Simulation summary

Q: What does DFT-PBEsol give for tetragonal ordered Ga0.75In0.25N [I4/mmm, No. 139] (on the lattice of Sc3InN4)?
A: The average nearest-neighbor distance is 2.206 Å and the average nearest-neighbor distance at the 6-coordinate Ga site is 2.244 Å.

Q: What does DFT-PBEsol give for a two-dimensional (2D) nanosheet of ordered MoS1.5Se0.5 (+0.5% biaxial strain in its plane)?
A: The average nearest-neighbor distance is 2.412 Å, the z_max − z_min of the atomic positions is 3.261 Å, the minimum first-shell coordination distance d_min of Se is 2.517 Å and the maximum distance from Se to its first-shell neighbors is 2.520 Å.